Simulation summary

YbPd2Pt [P4/mmm], biaxially strained by +0.8% in the (001) plane by DFT (PBEsol) => cell volume per atom 15.9 A^3/atom
NbMo2S3Se3 [P3m1], +0.5% uniaxial strain along [1-100] by HSE06+D3(BJ) => electronic density of states near the Fermi level (within about 0.2 eV) 0.208 states/eV per atom
TiSn3S4Te4 [C2] by PET-MAD-S 1.6 (machine-learned potential) => B0 36 GPa
L12 TiCo3 [Pm-3m], +1.5% [111] uniaxial strain by TASK (remark: doubtful) => magnetic moment 0.70 μB per atom
Rb2GeSe2O8 [R-3m] by revTPSS => cell volume per atom 15.7 A^3/atom
Fe6ZnGe [P4/mmm] by DFT (PBEsol) => calculated band gap 0.00 eV
Sr4CaSnS6 [C2/m] by DFT (r2SCAN) (remark: doubtful) => effective mass of electrons 0.45 m_e
C32H30O8S2 [P-1], under 1 GPa pressure by HSE06+D3(BJ) (remark: doubtful: the cell isn't fully relaxed) => calculated minimum vertical band gap 1.257 eV, directional harmonic mean hole mass ⟨1/mh*⟩⁻¹ 5.258 m_e
ordered CsCaAs0.25P0.25Sb0.5 [Ama2] by DFT (r2SCAN) => energy relative to the I4mm ordering -4.264 meV per atom
Ca2Ag2Bi2Se3S3 [Pm], on the lattice of Sr2Ag2Bi2Se3S3 by DFT (PBEsol) => calculated band gap 0.90 eV
TiHf2S5Se [Cm] by r²SCAN+rVV10 (remark: doubtful: it includes the strain energy of another functional's geometry) => formation energy -1.72 eV atom⁻¹
Ni2GeSi [Pmc21] by optB88-vdW (remark: doubtful: the k-mesh, or the interpolation on it, may be too coarse) => electronic density of states near the Fermi level (within about 0.2 eV) 0.296 states/eV per atom
ordered Zr0.5Ti0.5N [P2/m] by r²SCAN+D3(BJ)-ATM => cell volume per atom 10.8 A^3/atom
EuCuSF [P4/nmm], +2% [001] uniaxial strain by hybrid DFT (HSE06) => maximum local spin moment 6.708 μ_B
RaMoF6 [R-3m], -2% biaxial strain in the (11-20) plane by DFT (r2SCAN) => maximum local spin moment 1.699 μ_B, mean in-plane normal stress in the tension-positive convention -2.545 GPa
MgAg2SnTe3Se [Amm2], Cm ordering, 42% unlike pairs by DFT (r2SCAN) => ρ_calc 5.331 g/cc, mean nearest-neighbour (NN) spacing 2.709 Å, lattice parameter a 8.864 Å, length of lattice vector b 8.977 Å, lattice constant c 12.85 Å
BiSb5Te9 [P3m1], on the lattice of InSb5Te9 by r²SCAN+D3(BJ) => stiffness matrix element C33 41.26 GPa, stiffness matrix element C44 26.18 GPa, Poisson's ratio (Hill) 0.239
Chevrel-phase UMo6S8, +3% biaxial strain parallel to (10-10), zero out-of-plane strain by PBEsol+D3(BJ)-ATM => electronic density of states near the Fermi level (within about 0.4 eV) 0.602 states/eV per atom, spin polarisation near the Fermi level 65.17 %
La2STeH2 [P-3m1] by DFT (PBEsol) => formation energy -1.49 eV atom⁻¹
CsHgScCl6 [P312] by DFT (PBEsol) (remark: doubtful) => directional harmonic mean hole mass ⟨1/mh*⟩⁻¹ 4.277 m_e
ordered GaSe0.5S0.5 [Cm] by r²SCAN+D3(BJ) => ρ_calc 4.473 g/cc, mean nearest-neighbour (NN) spacing 2.383 Å, lattice parameter a 10.02 Å, length of lattice vector b 3.694 Å, lattice constant c 5.242 Å, β angle of the conventional unit cell 106.7 °
RuPtCuAl [F-43m] by AM05 (remark: doubtful) => magnetic moment 0.07 μB per atom
CdPbAs2 [Amm2] by hybrid DFT (HSE06) => electronic density of states near the Fermi level (within about 0.4 eV) 0.158 states/eV per atom
Cs4BiSbO5 [Cm] by DD-RSH-CAM => energy at which optical absorption first reaches 10 per micrometre 5.122 eV, reflectance (589 nm) 7.665 %, RI at 589 nm 1.766, extinction coefficient k at 589 nm 0.000, RI at 193 nm 1.943, extinction coefficient k at 193 nm 0.537